Formula	Space group	System	Functional	Remark	Result
MgNdPtGe2	I-4m2, #119	-	PET-OMat-S (machine-learned potential)	-	heat of formation -0.79 eV atom⁻¹
luzonite-type InGa3N4	-	+1% uniaxial strain along [110]	GFN1-xTB (tight binding)	-	average volume per atom 13.9 Å^3/atom
TiHf3Mo2C3	P3m1, #156	-	r2SCAN meta-GGA	-	near-Fermi-level density of states (DOS, window half-width ≈ 0.2 eV) 0.829 states/eV per atom
Ni8Ga	I4/mmm	-	SevenNet-l3i5 (machine-learned potential)	-	c44 104.0 GPa; Hill-averaged Poisson ratio 0.338; longitudinal acoustic velocity (polycrystalline average) 5.580 km/s; polycrystalline shear wave velocity 2.761 km/s; Debye characteristic temperature from elastic data 413.9 K
Ca6Se3O2	C2/m, #12	-	vdW-DF2	-	frequency of the lowest Γ-point optical mode (negative values denote imaginary frequencies) 37.10 cm-1
YPtAl	P-62m	-	HSE06 hybrid DFT	without LO-TO splitting	highest optical phonon frequency at Γ 318 cm-1
SnGe	P-6m2	-2% uniaxial strain along [0001]	DFT-LDA	-	computed energy gap 0.00 eV
Sc2AgGa3	Pmm2, #25	-	r2SCAN meta-GGA	-	near-Fermi-level density of states (DOS, window half-width ≈ 0.2 eV) 0.512 states/eV per atom